LAK on r²SCAN geometries predicts that an O vacancy (charge +1; the missing O was bonded to 2 In, 1 Ga and 1 Zn; nearest metals Ga at 2.1 Å, In at 2.1 Å, Zn at 2.6 Å, In at 2.6 Å and Zn at 3.5 Å) in a-InGaZnO4 (low density, 4.75 g/cc) (remark: not checked against measurements; a learned potential made the glass; this form is never the stable one in HSE06) has an overall ESR hyperfine broadening from In, Ga and H nuclei (standard deviation σ) of 199.4 mT, a second-moment width √M2 of the full In, Ga and H ESR hyperfine envelope omitting the nucleus with the largest share of M2 of 30.2 mT and a fractional spin participation ratio in a supercell of approximately 170 atoms of 0.068.
PBEsol ΔSCF on r²SCAN+rVV10 geometries gives a Ru atom (in O4Ru; bonded to 4 O, and to Si of the surface) of reacted RuO4 (split into Ru (on Si) and 4 × O (on Si)) on chlorine-passivated Si(100)-2×1 surface with a single Cl on every dimer atom (0.85 nm⁻² coverage) (remark: not checked against measurements; other products may be lower; less sure, as electrons probably drifted into a level that the hole pulls down; less sure for a transition metal in a compound) an EB(Ru 3d5/2) − EB(Ru 3d5/2 of Ru bonded to 4 O in gas-phase RuO4) of -10.46 eV.
r²SCAN on HSE06 geometries predicts that a defect pair of a P dopant on a Si site and interstitial H in zinc-blende GeSi (an ordered alloy, charge +1, spin 1/2, about C3v symmetry, nucleus: Si with 4 Ge at 2.38 to 2.40 Å, 6.57 Å from the atom with the most spin, mean of 3 alike) (remark: this charge is never the stable one; rough, as it's sensitive to the k-mesh; the isotropic part lacks core polarization) has a ²⁹Si a_iso of -11.8 MHz and a ²⁹Si dipolar hyperfine coupling T (A∥ = a_iso + 2T) of 0.36 MHz.
LAK + Landauer transport gives the bcc Mo Σ5 (310)[001] symmetrical tilt grain boundary containing O (interstitially segregated, 1.27 solute atoms per square nanometre) (remark: the same calculation in r2SCAN missed its lab check on pure metals' clean boundaries; may not be converged) a ΔRA relative to the clean boundary of 0.113 fΩ m², an AR of 0.816 fΩ m², a 1 − T̄ (T̄ = mean electron transmission probability) of 49.1 % and a Landauer G/A of 0.6020 ×10¹⁵ S/m².
r²SCAN+SOC gives Ca6Cu2Sn7 (C2/m) (relaxed using the r2SCAN functional, b the shortest axis and a the longest) a Fermi velocity averaged over the Fermi surface of 7.32 ×10⁵ m/s.
r²SCAN + dilute-defect thermodynamics gives rhodium aluminide (Pm-3m) (0.2 at.% Al-rich) (remark: this method missed its lab check on diffusion in compounds; a lower path may exist) an effective activation energy for diffusion via the Al interstitial at 300 °C (formation + migration) of 7.38 eV.
harmonic transition-state theory on RPBE//rev-vdW-DF2 predicts that IrI2* → IrI* + I* on Al/Ir-terminated IrAl(110) has a decadic logarithm of the forward rate coefficient in s⁻¹ at 200 °C of 5.6, a decadic logarithm of the forward rate coefficient in s⁻¹ at 300 °C of 6.9, a decadic logarithm of the forward rate coefficient in s⁻¹ at 400 °C of 7.7 and a log10(k_rev/s⁻¹) at 300 °C, per site at unit coverages of 8.6.
r²SCAN+rVV10 predicts that β-Si3N4(0001) with 6.0 NH2 and 6.0 NH per nm², after adsorbing 0.7 HCl per nm² (1.50 nm² cell) (remark: from a provisional projection) has a mean ICOHP per H–N bond, added H with 1 N neighbours of -7.96 eV and an avg. H-N bond order from ICOBI, added H on 1 N of 0.70.